Simulation summary

The reaction Mo(MeCp)(CO)2(NO) → Mo(MeCp)(CO)(NO)* + CO (Mo(MeCp)(CO)2(NO) = dicarbonyl(methylcyclopentadienyl)(nitrosyl)molybdenum) on amorphous WO3 with 4.1 OH per nm² (a model of tungsten's native oxide) (1.46 nm² cell) was studied in r2SCAN+rVV10 (remark: one patch of a glass that a learned potential made), where its Mo-O distance at the transition state (a bond that the reaction forms) equals 2.17 Å, its Mo-C distance at the transition state (a bond that the reaction breaks) equals 2.51 Å and its lower bound on the transition state's imaginary frequency equals 80 cm-1. The reaction Mo(MeCp)(CO)2(NO) → Mo(MeCp)(CO)(NO)* + CO (Mo(MeCp)(CO)2(NO) = dicarbonyl(methylcyclopentadienyl)(nitrosyl)molybdenum) on amorphous Ta2O5 with 4.7 OH per 100 Å² of surface (1.27 nm² cell) was studied in r2SCAN+rVV10 (remark: one patch of a glass that a learned potential made; other bonds change too; the slab has a lower form), where its Mo-O distance at the transition state (a bond that the reaction forms) equals 2.14 Å, its Mo-C distance at the transition state (a bond that the reaction breaks) equals 2.62 Å and its lower bound on the transition state's imaginary frequency equals 195 cm-1.